Calculated properties

At the PBE0-D3(BJ)//ωB97X-D3(BJ) level, gaseous SnF4(OH2) (name: aquatetrafluorotin) (remark: not checked against measurements; DFT may falsely share the charge between the ion's pieces) shows an IP_ad (cation is a complex of weakly interacting fragments) of 11.80 eV.

According to HSE06 on r2SCAN geometries, SiC (P6_3mc) (4H polytype, [2-1-10] uniaxial compression, all other stress components zero) (remark: not checked against measurements; in r2SCAN an instability sets in before the peak) has a theoretical compressive strength estimated at the r2SCAN peak-stress strain of 159.8 GPa.

According to GGA-PBEsol, w-Zn0.67Mg0.33O containing uncompensated V_O at 6.25% of the O sites (zero stress, one Zn32Mg16O45 SQS supercell, coherent switching path through the planar layered-hexagonal structure) (remark: not checked against measurements) has a polarization reversal barrier of 68.9 meV per formula unit, a relative energy of the reversed state (initial state = 0, dopants not redistributed) of 0.3 meV per formula unit and a ½ΔP on switching, c-axis component of 83.7 μC cm⁻².

At the r2SCAN+rVV10 level, the reaction [C5H9O2]* + Mo(CO)6 → [C5H9O2]Mo(CO)5* + CO at a full inhibitor layer of pivalic acid (bound by tBuCOOH + OH* → C5H9O2* + H2O; 2.8 per nm²) on OH-terminated amorphous SiO2 (4.1 OH nm⁻²) (cell footprint 1.45 nm²) (remark: not checked against measurements; one patch of a glass that a learned potential made; the slab has a lower form) shows an ETS relative to the separated reactants of 0.92 eV, an activation barrier relative to the adsorbed state of 1.47 eV, a ΔEr for forming the adsorbed products from the non-interacting reactants of 0.60 eV and an energy of the separated products relative to the separated reactants of 0.55 eV.

According to r²SCAN, O at an interstitial site in amorphous InGaZnO4 formed by cooling at 270 K/ps (charge -2, as an oxide ion, with O bonded to Ga at 1.86 Å, Zn at 1.98 Å, Zn at 2.17 Å, In at 2.33 Å) (remark: a learned potential made the glass) has a highest defect-mode frequency in the harmonic, fixed-host approximation of 581 cm^-1 and an atoms-in-molecules (AIM) charge on that oxygen atom of -1.32 e.

According to PBEsol (partly with r2SCAN force constants) + T-matrix and Boltzmann transport, Fe_i in C (Fd-3m) (RTA at 300 K, 1×10^20 uncharged defects per cm³, each with 2 unpaired electrons) (remark: the same calculation in r2SCAN missed its lab check; leaves out scattering by the defect's spin or reorientation; from a small supercell, whose images affect the defect strongly) has a frequency below which phonons contribute 50% of κL of 3.7 THz and a phonon mean free path Λ corresponding to a normalized cumulative thermal conductivity of 50% of 1800 nm.

At the r2SCAN+rVV10 level, polar orthorhombic (Pca21) Hf0.5Zr0.5O2 with Al on 6.25% of the cation sites, Gd on 6.25% of the cation sites and compensating vacancies on 3.12% of the O sites (stress-free, one quasi-random Hf14Zr14Al2Gd2O62 cell, single domain, axis 1 the long one and 3 along the polarization as counted from fluorite) (remark: not checked against measurements; functionals disagree widely) shows a piezoelectric modulus e33 of -2.32 C m⁻².

According to PBEsol (partly with r2SCAN force constants) + T-matrix and Boltzmann transport, B_N in AlN (-2 charge state, 1 × 10²⁰ defects per cm³, at 300 K within the relaxation time approximation, excluding scattering by free carriers) (remark: the same calculation in r2SCAN missed its lab check on dopants that give free carriers; the defect's scattering is probably a little low; the change in the bonds probably reaches beyond the atoms calculated) has a frequency below which phonons contribute 50% of κL of 4.2 THz and a phonon mean free path Λ corresponding to a normalized cumulative thermal conductivity of 50% of 210 nm.

At the ωB97M-V//ωB97X-D3(BJ) level, gaseous HfCl2(NH3) (name: amminedichlorohafnium) (remark: spin-contaminated) shows a singlet–triplet electronic energy gap (ET − ES) of 0.35 eV.

According to HSE06 + transition-state theory with r2SCAN prefactors, an O vacancy in amorphous Ga-Zn oxide (Ga:Zn = 2:1) (168-atom sample no. 1) (remark: a learned potential made the glass; not checked against measurements) has a log10 of the defect diffusion coefficient in cm²/s for charge state +2 at 100 °C of -28.5, a log10 of the defect diffusion coefficient in cm²/s for charge state +2 at 200 °C of -22.7, a log10 of the defect diffusion coefficient in cm²/s for charge state +2 at 300 °C of -19.0 and a log10 of the defect diffusion coefficient in cm²/s for charge state +2 at 400 °C of -16.4.

According to r2SCAN+rVV10, acetic acid adsorbed on amorphous Si3N4 with 4.3 NH2 and 4.3 NH per nm² (coverage 0.86 per nm², intact) (remark: not checked against measurements; one small patch, and a learned potential made the glass; the surface is metastable, as it has a lower form) has an electronic adsorption energy ΔE_ads, exothermic negative of -1.02 eV.

At the rev-vdW-DF2 level, the Br2 adsorption complex on clean W(110) (coverage 0.88 per nm², reacted: split into 2 × Br (on W), 1 Br-Br bond opened) (remark: the same calculation in r2SCAN+rVV10 missed its lab check) shows an E_ads for reactive adsorption from the gas phase (negative if exothermic) of -5.34 eV.

At the r2SCAN+rVV10 level, tricarbonyl(2,3-dimethylbutadiene)ruthenium adsorbed on Si(100)-(2×1), with one Cl on each dimer atom (non-dissociative adsorption, θ = 0.85 nm⁻²) shows a shortest nonbonded Ru···Cl distance between adsorbate Ru and surface Cl of 4.04 Å.

According to transition-state theory on PBE0-D3(BJ) on r2SCAN+rVV10 geometries, one triplet O2 molecule in amorphous organosilicate dielectric (SiCOH) containing one -CH3 group per silicon atom (simulated as Si22C22O33H66) (remark: not checked against measurements; the glass is a bond-switching model; the search can miss sites where the gas takes an electron or reacts; uncertain by an order of magnitude or more; a real film may be far more permeable; in some cells a lower path may be missing, or what the saddle joins is unconfirmed, or the barrier is only a lower bound for its path, or the top is approximate, as no saddle converged, or the gas only turns or shifts at the saddle, or one of the path's saddles is unconfirmed, so the barrier may be too low) has a log10 permeability in mol/(m s Pa) at 25 °C (dilute-gas limit, median of 5 cells) of -17.7, a log10 permeability in mol/(m s Pa) at 200 °C (dilute-gas limit, median of 5 cells) of -16.4 and a log10 permeability in mol/(m s Pa) at 400 °C (dilute-gas limit, median of 5 cells) of -15.7.

At the r2SCAN+rVV10 level, the (-111) face of ZrO2 in the monoclinic P21/c phase (with water at a chemical potential of -1.0 eV from a free molecule's energy at 0 K, lowest termination found) (remark: this method missed its lab check) shows a surface energy of 1.01 J/m².

At the rev-vdW-DF2 level, CFO* → CF* + O* on Ir(111) (remark: not checked against measurements) shows a reaction energy for separately adsorbed reactants and products of 0.00 eV.